Simulation summary

Formula, System, Functional, Remark, Result
cleavage of the Si-O bond in SiH₂(SiH₃)-OH (Si cluster model) by aqueous H₃PO₄, "3 additional explicit water molecules, 1 M etchant, associative mechanism", r²SCAN-D4/SMD//B3LYP-D4, this method missed its lab check; the change with temperature is unreliable, per-bond log10 TST rate (rate in s⁻¹) for 1 M etchant at T = 80 °C 4.1; per-bond log10 TST rate (rate in s⁻¹) for 1 M etchant at T = 160 °C 4.1
"In₂O₃ etching in water (cluster In(OH)₂(H₂O)-OIn(OH)₂(H₂O), In-O bond broken by 2 HF)", "3 additional explicit water molecules, 1 M preassociated etchant, incoming ligand binds to the metal first", ωB97M-V/C-PCM//B3LYP-D4, "this method missed its lab check; the change with temperature is unreliable; the metal has fewer neighbors than in many solids, so may react far more easily than its film; the metal may hold too few waters; ωB97M-V's barriers on metals are below measured ones; forms with a further bridge, which can be much lower, were left out", "log10 k (Eyring, per bond, k in s⁻¹, 80 °C, 1 M preassociated etchant) 6.1"
Si-Si bond cleavage in Si(SiH₃)₂(OH)-SiH₃ (a cluster model of silicon) by F⁻ in aqueous solution, "2 additional explicit water molecules, 1 M etchant, associative mechanism", LC-ωPBE-D3(BJ)/SMD//B3LYP-D4, this method missed its lab check; the change with temperature is unreliable, per-bond log10 TST rate (rate in s⁻¹) for 1 M etchant at T = 80 °C 1.5
aqueous cleavage of the Si-O bond of Si(CH3)3-OSi(OH)3 (a cluster model of a silylated oxide or low-k film) by water (helped by H3PO4), "direct reaction in 1 M etchant without forming an adduct, 3 extra explicit solvent waters", r²SCAN-D4/SMD//B3LYP-D4, this method missed its lab check; the change with temperature is unreliable, per-bond log10 TST rate (rate in s⁻¹) for 1 M etchant at T = 80 °C -3.1; per-bond log10 TST rate (rate in s⁻¹) for 1 M etchant at T = 160 °C -2.1
"aqueous WO₂(OH)-OWO₂OH + H₂SO₄ reaction (W–O cleavage, WO₃ cluster model)", "3 additional explicit water molecules, 1 M preassociated etchant, incoming ligand binds to the metal first", LC-ωPBE-D3(BJ)/SMD//B3LYP-D4, "this method missed its lab check; the change with temperature is unreliable; a lower path may exist; the metal has fewer neighbors than in many solids, so may react far more easily than its film; the metal may hold too few waters; ωB97M-V's barriers on metals are below measured ones; forms with a further bridge, which can be much lower, were left out", "log10 k (Eyring, per bond, k in s⁻¹, 80 °C, 1 M preassociated etchant) 5.6; log10 k (Eyring, per bond, k in s⁻¹, 160 °C, 1 M preassociated etchant) 7.0"
aqueous cleavage of the Si-O bond of Si(OH)2-O in the ring Si(OH)2O(SiH2O)3 (a cluster model of SiO2) by OH⁻, "3 additional explicit water molecules, 1 M etchant, associative mechanism", LC-ωPBE-D3(BJ)/SMD//B3LYP-D4, this method missed its lab check; the change with temperature is unreliable, per-bond log10 TST rate (rate in s⁻¹) for 1 M etchant at T = 80 °C 2.3
aqueous oxidation of the Ge-Ge bond of GeH(GeH3)(SiH3)-GeH3 (a cluster model of SiGe) by peracetic acid, "one-step oxidation, [etchant] = 1 M, 3 extra explicit H2O", r²SCAN-D4/SMD//B3LYP-D4, "this method missed its lab check; the change with temperature is unreliable; B3LYP-D4 and ωB97M-V disagree, so the saddle may be misplaced; ωB97M-V's barriers for Ge and SiGe are far above those from measured etch rates", per-bond log10 TST rate (rate in s⁻¹) for 1 M etchant at T = 80 °C -2.7
aqueous-phase scission of the silicon–oxygen bond in Si(OSiH₃)F₂-OSiH₃ (a molecular model for SiO₂) by the H₂PO₄⁻ ion, "3 additional explicit water molecules, 1 M etchant, associative mechanism", LC-ωPBE-D3(BJ)/SMD//B3LYP-D4, this method missed its lab check; the change with temperature is unreliable, per-bond log10 TST rate (rate in s⁻¹) for 1 M etchant at T = 80 °C 5.3; per-bond log10 TST rate (rate in s⁻¹) for 1 M etchant at T = 160 °C 4.8
aqueous-phase Si–O bond scission in the SiO₂ cluster model Si(OH)₃-OSi(OH)₃ by HF in the presence of acetic acid, "with 3 extra water molecules treated explicitly, 1 mol L⁻¹ preassembled etchant, via an associative pathway", LC-ωPBE-D3(BJ)/SMD//B3LYP-D4, this method missed its lab check; the change with temperature is unreliable, "log10 k (Eyring, per bond, k in s⁻¹, 80 °C, 1 M preassociated etchant) 3.1"
aqueous-phase HF₂⁻ attack cleaving the Si–O linkage of a SiF₃-OAs(OH)₂ cluster representing arsenic-doped oxide, "3 additional explicit water molecules, 1 M etchant, associative mechanism", ωB97M-V/C-PCM//B3LYP-D4, this method missed its lab check; the change with temperature is unreliable, per-bond log10 TST rate (rate in s⁻¹) for 1 M etchant at T = 80 °C 7.3
the aqueous cleavage of the Si-O bond of Si(OH)2F-OSiH3 (a cluster model of SiO2) by HF2⁻, "3 further explicit waters, etchant at 1 mol/L, associative path", PBE0-D3(BJ)/SMD//B3LYP-D4, this method missed its lab check; the change with temperature is unreliable, per-bond log10 TST rate (rate in s⁻¹) for 1 M etchant at T = 80 °C 4.8
the aqueous cleavage of the Si-O bond of Si(C3H7)(OH)2-OSiH3 (a cluster model of a low-k film or a silane's monolayer) by water, "3 further explicit waters, in pure water, associative path", LC-ωPBE-D3(BJ)/SMD//B3LYP-D4, this method missed its lab check; the change with temperature is unreliable, log10 of the Eyring rate constant per bond (s⁻¹) in pure water at 80 °C -5.4; log10 of the Eyring rate constant per bond (s⁻¹) in pure water at 160 °C -3.9
aqueous oxidation of the Si-H bond of Si(SiH3)3-H (a cluster model of silicon) by H2O2 with NH3, "microsolvated by 3 additional waters, 1 M etchant with its components preassociated, oxidation via a stepwise route", PBE0-D3(BJ)/SMD//B3LYP-D4, this method missed its lab check; the change with temperature is unreliable, "log10 k (Eyring, per bond, k in s⁻¹, 80 °C, 1 M preassociated etchant) -4.8"
"SiH(SiH₃)₂-SiH₃ + OH⁻ + N(CH₃)₄⁺ (aqueous Si–Si cleavage, Si cluster model)", "with 3 extra water molecules treated explicitly, 1 mol L⁻¹ preassembled etchant, via an associative pathway", LC-ωPBE-D3(BJ)/SMD//B3LYP-D4, this method missed its lab check; the change with temperature is unreliable, "log10 k (Eyring, per bond, k in s⁻¹, 80 °C, 1 M preassociated etchant) 0.6"
H₂PO₄⁻-promoted hydrolytic scission of the Si–N bond of the Si3N4 model cluster Si(NHSiH₃)₂(NH₂)-NH₂ in water, "3 additional explicit water molecules, 1 M etchant, associative mechanism", LC-ωPBE-D3(BJ)/SMD//B3LYP-D4, this method missed its lab check; the change with temperature is unreliable; ωB97M-V's Si-N barriers are far below those from measured etch rates, per-bond log10 TST rate (rate in s⁻¹) for 1 M etchant at T = 80 °C 4.4; per-bond log10 TST rate (rate in s⁻¹) for 1 M etchant at T = 160 °C 5.9
the aqueous oxidation of the Ga-As bond of Ga(OH)2(H2O)-AsH2 (a cluster model of GaAs) by H2O2, "3 further explicit waters, etchant at 1 mol/L, multistep oxidation", PBE0-D3(BJ)/SMD//B3LYP-D4, "this method missed its lab check; the change with temperature is unreliable; B3LYP-D4 and ωB97M-V disagree, so the saddle may be misplaced; the metal has fewer neighbors than in many solids, so may react far more easily than its film; the metal may hold too few waters; ωB97M-V's barriers on metals are below measured ones", per-bond log10 TST rate (rate in s⁻¹) for 1 M etchant at T = 80 °C -1.3